First-principles data

| Formula | Symmetry | System | Theory | Remark | Site energy for substitution of a step-edge Mo atom [eV] | E_site (solute replacing top-layer Mo at the step foot) [eV] | E_site (solute adatom attached to the step, μ_Mo = E_bulk per atom) [eV] | Site energy as a terrace adatom (extra Mo atom referenced to the bulk) [eV] |
|---|---|---|---|---|---|---|---|---|
| Mo | Im-3m | solute Ga on the (110) surface, unreconstructed, with the step along [1-11], on the vicinal (5 4 -1) surface with terraces 11.5 Å wide, one Ga per 8.1 Å of step, relative to Ga in place of a top-layer Mo atom in the terrace's middle | r²SCAN+rVV10 on rescaled PBEsol geometries | not checked against measurements | -0.23 | 0.87 | 0.03 | 0.86 |